Calculated properties

According to HSE06, F on O's site in amorphous In-Zn oxide (In:Zn = 5:1) (at an O site originally bonded to In at 2.04 Å, In at 2.06 Å, In at 2.08 Å, Fermi level at the conduction band minimum, against ½F2 and ½O2) (remark: a learned potential made the glass; not checked against measurements; one site in one model; it settled at another place or with other bonds) has a formation energy (charge +1) of -1.98 eV.

According to r2SCAN, an O atom (bonded to 3 Ga; 2.94 Å from the defect) at an O vacancy (charge +2; the missing O was bonded to 2 Ga; nearest metals Ga at 2.7 Å, Ga at 2.7 Å, Ga at 2.9 Å, Ga at 2.9 Å and Ga at 3.4 Å) in amorphous In-Ga oxide (In:Ga = 1:5) (remark: not checked against measurements; a learned potential made the glass; includes a lasting rearrangement of the glass; without the cell's charged background, about 0.2 eV higher per unit of positive charge; with the core hole its sign may differ) has an initial-state O 1s binding-energy shift (relative to its element's mean in the defect-free film) of 0.09 eV and an initial-state O 1s binding-energy shift (relative to the same atom without the defect) of -0.32 eV.

At the r²SCAN + harmonic transition-state theory level, O interstitial migration in tetragonal N2 Ta1 Ti1 (space group I4_1/amd, tetragonal) (oxygen substitutes for and ejects a lattice nitrogen atom during migration, within the (001) plane, where diffusion is slowest) (remark: not checked against measurements; the real crystal is probably full of vacancies, unlike this ideal one; one saddle of the network is mostly a move of host atoms, with an assumed prefactor; most of the impurity would be trapped at vacancies, so a measured diffusivity would be lower) shows a log10 of the diffusivity in m²/s (100 °C) of -21.0, a log10 of the diffusivity in m²/s (400 °C) of -14.8, a log10 of the diffusivity in m²/s (800 °C) of -11.9, an activation energy of diffusion (Arrhenius slope at 400 °C) of 1.03 eV and a log10 of the diffusion prefactor D0 in m²/s (400 °C) of -7.1.

At the rev-vdW-DF2 level, Ir(CH2CHCH2)3 adsorbed on Ir(111) already carrying 1.9 CH2CHCH2 adsorbates per square nanometre (slab cell with a surface area of 1.61 nm²) shows a net Bader charge on the adsorbate of 0.00 e, a work function change on adsorption of -0.70 eV and a highest harmonic wavenumber of the adsorbate of 3122 cm-1.

At the HSE06 level, interstitial Ag in wurtzite BeO (space group P63mc) (remark: a lower state may be missing; the guest may have taken a host atom's site; the carriers may be the host's own; less sure for a partly filled d or f shell; the host's gap may be too narrow; this method missed its lab check) shows a transition level above valence band (+1/0) of 6.50 eV, a transition level below conduction band (+1/0) of 3.06 eV, a transition level above valence band (0/-1) of 7.06 eV and a transition level below conduction band (0/-1) of 2.50 eV.

According to HSE06-D3(BJ)//r²SCAN+rVV10 with a ωB97M-V cluster correction, the etch step (*Si)(*SiH)2SiH + NF2(g) → (*Si)(*SiH)2Si• + NHF2(g) (NF2• taking H) on H-Si(110) surface with each top Si atom singly terminated (A_cell = 1.25 nm²) (remark: r2SCAN+rVV10 missed its lab check on barriers; semilocal DFT tends to lower or remove radicals' barriers) has an activation barrier (from the adsorbed state) of 0.68 eV, a transition-state energy (relative to the separated reactants) of 0.57 eV, a reverse barrier (from the adsorbed products) of 0.61 eV and an overall barrier (largest rise from any state to a later one, desorption included) of 0.68 eV.

At the ωB97X-D3(BJ) level, the vapor-phase ligand metathesis of TaHBr4 with AlH3 giving TaH2Br3 and AlH2Br shows a reaction entropy at 298 K and 1 bar of 20.1 J/(mol K) and a zero-point contribution to the reaction enthalpy of 5.8 kJ/mol.

At the HISS + transition-state theory with r²SCAN prefactors level, vacant O site in amorphous In–Ga–Zn oxide (In:Ga:Zn = 5:1:6) (162-atom model no. 7) (remark: a learned potential made the glass; not checked against measurements; corrected for the glass's own relaxation) shows a log10 of the defect's diffusivity in cm²/s (charge +2, at 100 °C) of -22.9, a log10 of the defect's diffusivity in cm²/s (charge +2, at 200 °C) of -18.2, a log10 of the defect's diffusivity in cm²/s (charge +2, at 300 °C) of -15.0 and a log10 of the defect's diffusivity in cm²/s (charge +2, at 400 °C) of -12.9.

At the r2SCAN level, oxygen-vacancy–fluorine complex near the interface of an amorphous HfO2 film on amorphous Al2O3 (1.9 angstroms inside the Al2O3 (amorphous) from interface 1) (remark: one site in one model; a lower structure may be missing; not checked against measurements) shows a binding energy (positive if bound) relative to interstitial F 5.5 Å into the amorphous Al2O3 (Fermi level at the VBM of amorphous HfO2) of 2.20 eV and a binding energy (positive if bound) relative to interstitial F 5.5 Å into the amorphous Al2O3 (Fermi level at mid-gap of amorphous HfO2) of 2.20 eV.

At the r²SCAN on r²SCAN+rVV10 geometries level, an unsupported (0001) nanosheet of 7 cation layers taken from the wurtzite polymorph of AlN (P6_3mc) (2×2 cell, 3 OH⁻ on the positive face and 3 H⁺ on the negative face, 1 In substituting Al per 33 Å² cell, dopants in the outermost cation layer of the positive face) (remark: the same calculation in r2SCAN+rVV10 missed its lab check) shows a segregation energy from the film's middle (negative if favorable) of -1.278 eV per In.

At the r²SCAN on r²SCAN+rVV10 geometries level, the reaction Zn-O + H2O → Zn-OH + H-O of one molecule with one Zn-O bond in ZnSnO3 with an amorphous structure (minimum from a search over such bonds) (remark: the same calculation in r2SCAN+rVV10 missed its lab check on reaction energies; a learned potential made the glass; the search is unsure in glasses with a metal; the attacked bond doesn't fully break) shows a reaction energy (from the free gas and the empty glass, negative if favourable) of -0.10 eV.

According to r²SCAN+rVV10, the reaction O-H* + SiH3(NiPr2) → O-SiH3* + HNiPr2 (first ligand exchange) on hydroxylated bixbyite Y2O3(111) (3.1 bridging OH nm⁻²) (in-plane supercell area 1.94 nm²) (remark: not checked against measurements) has an adsorption energy before reaction (negative if bound) of -1.36 eV, a reaction energy (from the separated reactants to the separated products) of -0.19 eV, a reaction energy (from the separated reactants to the separated products, at the best site found) of -1.02 eV, a reaction energy (from the separated reactants to the adsorbed products, before desorption) of -0.99 eV and a desorption energy of the gaseous product of 0.81 eV.